Simulation summary

compound, symmetry, system, functional, ΔE_sub [eV]
Heusler SnCo2Mn, -, "Nb(Sn) defect, 1 in 8", DFT-PBEsol, -0.05
Cd2Zn2SSe3, Amm2, "Ga substituting for Cd, 1 in 8", DFT-r2SCAN, 1.23